Simulation summary

La(SeO3)F [P21/c]; r2SCAN meta-GGA; bulk-to-shear modulus ratio: 2.00; longitudinal elastic wave velocity (v_l): 4.21 km/s; transverse elastic wave velocity v_t: 2.31 km/s; average sound velocity: 2.57 km/s; Debye characteristic temperature: 308 K; minimum lattice thermal conductivity: 0.79 W/m-K
Sc3NiPt2In3 [P-62m]; r2SCAN meta-GGA; R(450 nm): 49 %; R(550 nm): 56 %; R(633 nm): 57 %; R(650 nm): 56 %
CuGaAl4 [C2/m]; r2SCAN meta-GGA; imaginary part of the interband dielectric function at 3 eV: 12; imaginary part of the interband dielectric function at 5 eV: 3.3
U₃RbO₉ [Cmmm]; r2SCAN+U; EFG V_zz (Rb): 2.27 ×10²¹ V/m²; (V_xx − V_yy)/V_zz at the Rb site: 0.10; magnitude of the Rb quadrupole coupling constant: 7.32 MHz; highest Rb NQR frequency: 3.66 MHz
W₂TeSe₃ [P6̄m2]; r2SCAN+rVV10; energy offset between the first and second valence bands: 0.56 eV
La2Pd2Ag [P4/mbm]; r2SCAN meta-GGA; electronic density of states at the Fermi level N(E_F): 0.74 per eV per atom
Rh₃TmB₂ [P6/mmm]; r2SCAN meta-GGA; volume-normalized absorption cross section of a small nanosphere in water (400–700 nm): 18 μm²/μm³; volume-normalized absorption cross section of a small nanosphere in water (700–1350 nm): 3.8 μm²/μm³
PdIr₂Fe₃ [P4/mmm]; r2SCAN meta-GGA; net spin moment: 0.00 Bohr magnetons per atom